Calculated properties

* Th2CeO6 (space group Immm), +1.6% uniaxial strain along [001], other dimensions held: r²SCAN+D4 (remark: doubtful) hole mass (harmonic mean over directions) 1.316 m_e
* hexagonal indium nitride, (0001) in-plane biaxial strain of -0.75%: DFT-PBEsol lowest optical phonon at the zone centre (negative if imaginary) 82.24 cm⁻¹
* Sn₂ZrTiO₆ (space group Pmm2), -1.5% [010] uniaxial strain: DFT-PBEsol volume 13.5 Å³/atom
* NbNiGe2Si2 (space group C2), at 5 GPa: DFT-PBEsol lattice constant a 4.624 Å, lattice constant b 8.145 Å, lattice constant c 4.970 Å, density 6.960 g/cm³, mean distance to the nearest neighbour 2.589 Å, shortest distance from Ge to its first shell of neighbours 2.575 Å
* TaW₅ (space group Cmmm): EAM (force field) volume 16.1 Å³/atom
* MgZnAsF (space group P3m1), 2 GPa: DFT-PBEsol lattice constant a 4.481 Å, lattice constant c 4.481 Å, density 3.912 g/cm³, mean distance to the nearest neighbour 2.152 Å, shortest distance from F to its first shell of neighbours 2.068 Å, longest distance from F to its first shell of neighbours 2.068 Å
* HfZrTiSe₆ (space group R3): PBE+D3(BJ) volume 23.0 Å³/atom
* TiSeTe (space group P-6m2): PBE+D3(BJ) volume 23.3 Å³/atom
* Mg₆S₄SeTe (space group P3m1): PBEsol+D3(BJ) (remark: doubtful: it includes the strain energy of another functional's geometry) energy of formation -1.29 eV/atom
* MgCuPCl (space group Pmm2), +0.75% [100] uniaxial strain: DFT-PBE volume 22.9 Å³/atom
* Hf2ZrC3 (space group P21/m): DFT-PBEsol energy of formation -1.00 eV/atom
* TaNbN₂ (space group P6̄m2), (0001) plane strained biaxially by -3.6%, remaining dimensions unchanged: DFT (LDA) density of states within about 0.2 eV of the Fermi level 0.075 states/eV per atom